First-principles data

r²SCAN predicts that the (116) surface of La4Zn2O (space group I4/mmm) has an E_vac − EF of 2.44 eV. r²SCAN predicts that the (101) face of TiHf₃Ra₄O₁₂ (space group P4/mmm, No. 123) (remark: perhaps lowered by a distortion) has a surface energy σ of 1.28 J/m2. r2SCAN+U gives MoSc₂O₆ (space group P321, No. 150) a formation energy from the elements of -3.05 eV/atom. Boltzmann equation in r2SCAN gives SnFeAg₂S₄ (space group I-42m, No. 121) a proportion of the phonon thermal conductivity due to interband tunnelling at room temperature in r2SCAN of 9.31 % and a r2SCAN average phonon linewidth-to-frequency ratio at room temperature of 3.8 %. r²SCAN predicts that MgB₂O₄ (magnesium metaborate) (space group Pbcn, No. 60) has a volume of 9.7 Å^3/atom. r²SCAN predicts that the (001) face of Ir₃MoHf₄ (space group I4/mmm, No. 139) has a surface energy σ of 2.18 J/m2. derived from AMSET without the carriers' screening of phonons (r2SCAN's bands fitted to HSE06's, with spin-orbit coupling), and from the phonons' Boltzmann equation (r2SCAN) gives Mg₂GeSiP₄ (space group I-4, No. 82) a ZT_max (n-type, T = 900 K, κph scaled from 300 K) of 0.26. r²SCAN gives Sn₄Fe₃ (space group C2/m, No. 12) a maximum local magnetic moment of 2.66 μB, a magnetisation μ0M of 0.00 T, an absolute value of the spin polarization at EF of 0.00 % and an E(lowest non-FM order) − E(FM) of -19 meV per magnetic atom. r²SCAN predicts that Nb3Al2 (space group P4/mbm) has a formation energy from the elements of -0.33 eV/atom. r²SCAN predicts that GdNaSe₂ (space group R-3m, No. 166) has a magnetization M of 0.00 μ_B/atom. r²SCAN predicts that the (210) face of Heusler MnCo₂Sb (space group Fm-3m, No. 225) has an E_vac − EF of 4.12 eV. r²SCAN predicts that Sc3ZrO (space group Cm) has an a* minus b* in the CIE L*a*b* colour space of -2.5. r²SCAN gives Tm3MgRh4 (space group R-3m) a volume of 17.8 Å^3/atom. Boltzmann equation in the hybrid HSE06, with Hg's mass set to 50 gives HgGd₂O₄ (space group C2/m, No. 12) (temperature: 300, mass of: Hg, mass: 50.0) (remark: without scattering by spins) a κL along b at room temperature (BTE, HSE06, one element's mass modified) of 5.73 W m⁻¹ K⁻¹ and a κph parallel to c at room temperature from the Peierls–Boltzmann equation at the HSE06 level, with one element assigned a different mass of 4.60 W m⁻¹ K⁻¹. r2SCAN+rVV10 predicts that the (112) face of Bi₃Sn₃La₂ (space group Pmmm, No. 47) has a surface energy σ of 0.59 J/m2. isotropic Eliashberg theory in PBEsol gives Er3Ni2Ga4 (space group C2/m) a superconducting critical temperature Tc from the isotropic Eliashberg equations of 2.2 K. full matrix elements in PBEsol, on HSE06's bands predicts that Ca₄SrO₅ (space group I4/m, No. 87) (carriers: electrons) has an electron mobility calculated with full electron–phonon matrix elements of 59 cm²/(V s). a fit to the RPA's screening (on r2SCAN's bands) predicts that ZrNa₂Se₃ (space group C2/m, No. 12) has an inverse screening length of 1.17 Å⁻¹. HSE06 with spin-orbit coupling where it matters, over all directions gives In₂GeTe (space group I-42d, No. 122) (carriers: electrons) an average electron effective mass of 0.03 m_0. r²SCAN gives Ga₂MgSiN₄ (space group Pmn2₁, No. 31) a calculated density of 4.68 g cm⁻³, an E_hull (compound itself excluded from the hull) of 6 meV per atom and an E_coh per atom of 4.89 eV/atom. HSE06 gives Mo₆Cs₁₀N₁₅ (space group R-3c, No. 167) a magnetization M of 0.03 μ_B/atom. DD-r2SCANH with spin-orbit coupling gives ZnHgMg₂S₄ (space group I-42m, No. 121) a DD-r²SCANH direct–fundamental gap difference Eg,dir − Eg of 0.00 eV. Boltzmann equation in PET-OMat, on a structure that the potential relaxed and DFT didn't predicts that VMnCuO₄ (space group Cmcm, No. 63) (temperature: 300) has a mean ratio of phonon linewidth to phonon frequency at room temperature from the Boltzmann equation with MLIP force constants of 26.19 %. r²SCAN predicts that alpha-MnSe (space group Fm-3m) has a calculated density of 5.58 g cm⁻³, an E_hull (compound itself excluded from the hull) of 40 meV per atom and an E_coh per atom of 3.78 eV/atom. When it is measured, the density is 5.59 g/cm³ (cubic, 288 K) and the cohesive energy is 680 kJ/mol (heats of formation).